According to SevenNet-0 (machine-learned potential), PbSnOCl$_2$ (Pmmn) has a highest zone-centre vibration of the computed cell of 400.2 cm⁻¹.
According to PET-MAD-S 1.6+D3(BJ) (machine-learned potential), Sr$_2$MgWO$_6$ (P4/mcc) has a highest zone-centre vibration of the computed cell of 876.2 cm⁻¹ and an energy relative to the I4/m order of 109.2 meV/atom.
According to DFT (PBE), SeO2 (P41212) has a highest zone-centre vibration of the computed cell of 822.1 cm⁻¹.
At the DFT (PBE) level, Pt (Fm-3m) shows a highest zone-centre vibration of the computed cell of 180.5 cm⁻¹.
According to MACE-MPA-0 (machine-learned potential), FeVO$_4$ (F222) has a highest zone-centre vibration of the computed cell of 732.3 cm⁻¹.
According to GFN1-xTB (tight binding), B$_2$NP (Pmm2) has a highest zone-centre vibration of the computed cell of 1182 cm⁻¹.
According to PET-MAD-S 1.6 (machine-learned potential), TaSbO$_5$ (Amm2) has a highest zone-centre vibration of the computed cell of 995.5 cm⁻¹.
At the PBE+D3(BJ) level, KNbCl$_6$ (I-4m2) shows a highest zone-centre vibration of the computed cell of 361.9 cm⁻¹ and an energy relative to the P21 structure of 4.54 meV/atom.
At the PET-OMat-S (machine-learned potential) level, Sn3SSeTe (C2, #5) (C2 atomic arrangement with 71% mixed pairs) shows a highest zone-centre vibration of the computed cell of 171.4 cm⁻¹ and an energy relative to the Imm2 order of -3.276 meV/atom.
At the PET-OMAD-S (machine-learned potential) level, HfWO$_5$ (Pmn2$_1$) shows a highest zone-centre vibration of the computed cell of 958.1 cm⁻¹.
According to PET-MAD-S 1.6 (machine-learned potential), ordered InTe$_{0.5}$S$_{0.5}$ (P2$_1$/m) has a highest zone-centre vibration of the computed cell of 294.1 cm⁻¹ and an energy relative to the Fmmm order of -4.408 meV/atom.
At the DFT (PBEsol) level, AgTaO$_3$ (R-3c) shows a highest zone-centre vibration of the computed cell of 903.7 cm⁻¹.